DFT results

HSE gives Ge on La's site next to a vacancy of La in hexagonal La2O3 (P-3m1) (charge -1, spin 1/2, about C1 symmetry, nucleus: La with 7 O at 2.34 to 2.71 Å, 2.71 Å from the atom with the most spin) (remark: this charge is never the stable one; the isotropic part lacks core polarization) a ¹³⁹La Fermi contact hyperfine coupling of -16.6 MHz and an anisotropic ¹³⁹La hyperfine coupling constant b (A∥ = a + 2b) of 0.64 MHz.